Formula & Symmetry & System & Theory & Remark & Result \\
\hline
Si2CGe & Pmm2, no. 25 & neutral vacancy on the Ge sublattice (site 3 of 3), 48-atom supercell & r2SCAN & - & mean outward shift of the defect site's first shell of neighbours -0.251 Å; largest shift of a host atom 0.415 Å \\
alpha-dicobalt silicide & - & - & r2SCAN & - & density of states within about 0.4 eV of the Fermi level 0.662 states/eV per atom; spin polarisation near the Fermi level -31.44 %; largest spin moment on one atom 1.075 μB \\
RuAl2 & Fddd & (100) surface, 8.2 Å film & r2SCAN & - & mean distance to the nearest neighbour 2.486 Å; distance between the film's outermost nuclei 7.156 Å; shortest distance between two atoms 2.430 Å \\
In3Pd2 & P-3m1, no. 164 & Ti atom occupying an In lattice site (11-fold site), doped with 16.7% titanium & HSE06 & - & density of states within about 0.4 eV of the Fermi level 0.299 states/eV per atom \\
Ca4AsS2Cl & I4/mmm, no. 139 & - & optB88-vdW & - & calculated widest gap near the Fermi level 1.383 eV; calculated gap between filled and empty levels 1.383 eV \\
Hg4PoTe3 & Pm-3m, no. 221 & - & PET-MAD-S 1.6 (machine-learned potential) & - & bulk modulus 51 GPa \\
CrIn2TeO8(0 1 0) surface & Cmmm, no. 65 & d_slab = 3.4 Å & r2SCAN+rVV10 & doubtful: it includes the strain energy of another functional's geometry & surface energy 1.08 J/m2 \\
Au3Cu2In & Cmmm & - & r2SCAN & - & volume 16.2 Å³/atom \\
Zn4Ba3Si4 & Immm, no. 71 & - & r2SCAN & - & density of states within about 0.4 eV of the Fermi level 0.288 states/eV per atom \\
GaZnAg3Mg(1 0 0) surface & P21/m, no. 11 & d_slab = 14.8 Å & rMS-RPBEl & doubtful: it includes the strain energy of another functional's geometry & surface energy 0.95 J/m2 \\
beta-Ge3N4 & P63/m & Ni substituting for Ge, 16.7% Ni & PBEsol+DMFT & - & largest lasting moment of a d shell in the paramagnet 0.568 μB; largest instantaneous moment of a d shell 1.394 μB \\
InCo3N & Pm-3m, no. 221 & Bi atom occupying an In lattice site, substitution level 1/7 & PBEsol & - & density of states within about 0.4 eV of the Fermi level 0.791 states/eV per atom; spin polarisation near the Fermi level -41.33 %; net spin moment of the cell 19.04 μB; largest spin moment on one atom 0.900 μB \\
IrRuTaMg(1 1 0) surface & F-43m, no. 216 & d_slab = 6.6 Å & r2SCAN & - & work function 4.36 eV \\
CuNbTe2(0 1 0) surface & P21/m, no. 11 & d_slab = 5.7 Å & HSE06 & doubtful: it includes the strain energy of another functional's geometry & surface energy 0.46 J/m2 \\
Cd8Sr4Ca3Ba & R3m, no. 160 & - & HISS & doubtful & density of states within about 0.4 eV of the Fermi level 0.651 states/eV per atom \\
Al2InP2As & P63mc, no. 186 & Ge atom occupying an As lattice site, substitution level 1/8 & PBEsol & doubtful: the moment doesn't fit the electron count, so bands are partly filled on this k-mesh & net spin moment of the cell 0.556 μB; largest spin moment on one atom 0.106 μB \\
Pb2Pu & I41/amd, no. 141 & neutral Pu self-interstitial, 24-atom supercell & PBEsol & doubtful: the result may have an error that comes from the set-up or the analysis & largest shift of a host atom 1.113 Å \\
Mg2Cu4SiGeSe7S & Pm, no. 6 & - & MN12-SX & - & calculated band gap 1.41 eV \\
Hg3TeSe2 & Pm & - & Stillinger-Weber (force field) & - & transverse speed of sound in a polycrystal 1.431 km/s; elastic Debye temperature 154.1 K \\
WSnAl2O8 & Cm, no. 8 & Bi atom occupying a Sn lattice site, substitution level 1/4 & DD-RSH-CAM & doubtful & calculated widest gap near the Fermi level 2.555 eV \\
Ir2FeTi3(1 0 1) surface & P4/mmm, no. 123 & d_slab = 11.2 Å & r2SCAN & - & density of states within about 0.2 eV of the Fermi level 0.654 states/eV per atom \\
Zn2Sn2As3Sb & C2 & Cd substituting for Zn, 1 in 8 & r2SCAN & - & lattice constant a 13.41 Å; lattice constant b 6.011 Å; lattice constant c 6.020 Å; mean distance from the doped site to its 4 nearest neighbours 2.660 Å; change in volume per atom 1.433 % \\
SnGeTe3 & P-31m & - & r2SCAN & - & density of states within about 0.4 eV of the Fermi level 0.321 states/eV per atom \\
SnGe3Se8 & C2, no. 5 & - & HSE06 & - & calculated widest gap near the Fermi level 2.538 eV; calculated gap between filled and empty levels 2.538 eV \\
vysotskite (PdS) & P42/m & Na substituting for Pd (site 1 of 3), 6.25% Na & mTASK & - & net spin moment of the cell 1.077 μB; largest spin moment on one atom 0.148 μB \\
SnRuSc2(1 1 0) surface & P4/mmm, no. 123 & d_slab = 4.5 Å & LDA & doubtful: it includes the strain energy of another functional's geometry & surface energy 1.51 J/m2 \\
Al5Co2 & P63/mmc, no. 194 & Pb atom occupying an Al lattice site (next to 6 Al and 6 Co), substitution level 1/20 & WC & - & density of states within about 0.4 eV of the Fermi level 0.313 states/eV per atom \\
InAl5N5As & Cm, no. 8 & - & HSE06 & - & calculated band gap 2.77 eV \\
Sn2AsTe & R3m & P substituting for As, 1 in 7 & PBEsol & - & substitution energy 0.09 eV \\
B2 ruthenium aluminide & Pm-3m, no. 221 & Mn atom occupying an Al lattice site, substitution level 1/16 & TM & doubtful & net spin moment of the cell 2.298 μB \\
Ir2SrSi2(1 0 0) surface & I4/mmm, no. 139 & d_slab = 12.3 Å & TASK & - & work function 3.78 eV \\
NiMgO2 & Pmmm, no. 47 & Mn atom occupying a Ni lattice site, substitution level 1/8 & SOGGA11 & - & calculated widest gap near the Fermi level 0.465 eV; calculated gap between filled and empty levels 0.465 eV \\